* N_O in amorphous In-Ga oxide (In:Ga = 1:2), O site with Ga–O bonds of 1.85 and 2.21 Å and In–O bonds of 2.12 and 2.19 Å before substitution: hybrid DFT (HSE06) (remark: a learned potential made the glass; not checked against measurements, and a related check on crystals missed; the RPA puts such levels lower in energy; one site in one model) transition level below conduction band (+1/-1) 1.43 eV
* O_i in low-density a-InGaZnO4 (ρ = 4.75 g/cm³), at a site where it rests at charge 0 as a peroxide ion, with O bonded to Ga at 1.84 Å, and O bonded to Zn at 1.90 Å, In at 2.18 Å: HISS (remark: a learned potential made the glass; not checked against measurements, and a related check on crystals missed; one site in one model) transition level below conduction band (0/-2) 1.18 eV, transition level above valence band (0/-2) 2.27 eV
* N on O's site in amorphous In-Ga-Zn oxide (In:Ga:Zn = 2:1:1), at an O site originally bonded to Zn at 1.94 Å, In at 2.12 Å, In at 2.14 Å, In at 2.19 Å: HISS (remark: a learned potential made the glass; not checked against measurements, and a related check on crystals missed; a single hole may be bound too weakly; one site in one model) transition level below conduction band (+1/0) 0.97 eV, transition level below conduction band (0/-1) 1.62 eV, transition level above valence band (+1/0) 2.26 eV, transition level above valence band (0/-1) 1.61 eV
* nitrogen-on-oxygen substitutional defect in amorphous indium-gallium-zinc oxide (In:Ga:Zn molar ratio of 2:1:2), original O-site coordination: 1 Zn + 3 In at 1.96, 2.10, 2.18 and 2.33 Å, respectively: HSE06 (relaxed in HSE06) (remark: a learned potential made the glass; not checked against measurements, and a related check on crystals missed; one site in one model; may include the glass's own relaxation; includes a lasting rearrangement of the glass) transition level below conduction band (+1/0) 0.09 eV, transition level above valence band (+1/-1) 2.13 eV, transition level above valence band (+1/0) 2.36 eV
* N on O's site in amorphous In-Ga-Zn oxide (In:Ga:Zn = 4:1:1), mean over 3 sites with 4 In around the replaced O: hybrid DFT (HSE06) (remark: a learned potential made the glass; not checked against measurements, and a related check on crystals missed; a single hole may be bound too weakly) transition level below conduction band (+1/0) 0.47 eV, transition level above valence band (+1/0) 1.67 eV
* interstitial O2 molecule in amorphous In-Ga-Zn oxide (In:Ga:Zn = 3:1:2), in the configuration beside a void that for defect charge 0 is triplet-state O2, one oxygen atom having a 2.59 Å bond to indium and the other no bond to a metal: HSE06 (relaxed in HSE06) (remark: a learned potential made the glass; not checked against measurements, and a related check on crystals missed; one site in one model) transition level below conduction band (0/-2) 0.32 eV, transition level below conduction band (0/-1) 0.46 eV, transition level below conduction band (-1/-2) 0.18 eV
* O-site vacancy in amorphous quaternary In–Ga–Zn–O, In:Ga:Zn = 3:1:1, 168-atom cell, configuration 3: HSE06 (relaxed in HSE06) (remark: a learned potential made the glass; not checked against measurements; the RPA puts such levels lower in energy) transition level below conduction band (+2/0, between each charge's most stable site) -0.19 eV
* N on O's site in amorphous In-Ga-Zn oxide (In:Ga:Zn = 1:1:2), at an O site originally bonded to Ga at 1.88 Å, Zn at 2.02 Å, Zn at 2.07 Å, Zn at 2.08 Å: HISS (remark: a learned potential made the glass; not checked against measurements, and a related check on crystals missed; one site in one model; may include the glass's own relaxation; includes a lasting rearrangement of the glass) transition level below conduction band (+1/-1) 1.99 eV, transition level above valence band (+1/-1) 1.48 eV